SCAN+rVV10 predicts that Br substituting for O (3-fold site) in monoclinic HfO2 [P21/c] (1 in 16) has a net spin moment of the cell of 1 μB and a largest spin moment on one atom of 0.331 μB.
DFT (PBEsol) gives tin replacing vanadium (Sn_V) in CsVCl6 [F-43m] (1 out of 4) (remark: doubtful) a net spin moment of the cell of 0.499 μB and a largest spin moment on one atom of 0.040 μB.
r2SCAN+D3(BJ) gives germanium replacing boron (GeB) in H4CuBO4Cl [P4/n] (1 out of 4) a net spin moment of the cell of 3 μB and a largest spin moment on one atom of 0.593 μB.
vdW-DF-cx predicts that neutral antisite indium on the antimony sublattice (InSb) (site 4 of 5) in In7P2Sb5 [Cm] (42 atoms/cell) (remark: doubtful) has a net spin moment of the cell of 0.411 μB and a largest spin moment on one atom of 0.093 μB.
r2SCAN+D3(BJ)-ATM gives a neutral missing oxygen atom (VO) (site 3 of 3) in Sr3IrO6 [P2_1/c] (40 atoms/cell) (remark: not the ground state) a net spin moment of the cell of 10 μB and a largest spin moment on one atom of 1.338 μB.
DFT (r2SCAN) gives a neutral Ga vacancy (site 2 of 6) in InGa6AlN8 [P3m1] (48-atom cell) a net spin moment of the cell of 3 μB and a largest spin moment on one atom of 0.593 μB.
DFT (r2SCAN) gives lead replacing aluminum (Pb_Al) in AlVO4 [F-43m] (1 out of 8) a net spin moment of the cell of 1 μB and a largest spin moment on one atom of 0.151 μB.
r2SCAN+D3(BJ)-ATM gives Ge substituting for In in InPO4 [I41/amd] (1 in 6) a net spin moment of the cell of 1 μB and a largest spin moment on one atom of 0.277 μB.
hybrid DFT (HSE06) predicts that boron replacing carbon (BC) in Fe3C [R-3c] (1 out of 8) has a net spin moment of the cell of 58.42 μB and a largest spin moment on one atom of 2.555 μB.
SCAN+rVV10 gives cadmium replacing indium (CdIn) (4-fold site) in ordered Mg0.5Zn0.5In2O4 [R3m] (dopant: Cd, 25%) a net spin moment of the cell of 1 μB and a largest spin moment on one atom of 0.155 μB.
DFT (r2SCAN) gives selenium replacing iodine (SeI) in Cs2LiCrI6 [P-3m1] (1 out of 18) (remark: doubtful) a net spin moment of the cell of 8 μB and a largest spin moment on one atom of 3.192 μB.
DFT (PBEsol) predicts that a neutral Sb vacancy in zinc-blende InSb [F-43m] (32-atom cell) (remark: doubtful) has a net spin moment of the cell of 0.007 μB and a largest spin moment on one atom of 0.000 μB.